Simulation summary

Within r2SCAN meta-GGA, CsScTe2 (space group C2/c) is found to have an average bond length from Sc to its 4 closest atoms of 2.785 Å.

LuSc3Hf2C4 (space group C2) was studied in r2SCAN meta-GGA, where its average bond length from Sc to its 4 closest atoms equals 2.330 Å and its average bond length from Lu to its 4 closest atoms equals 2.389 Å.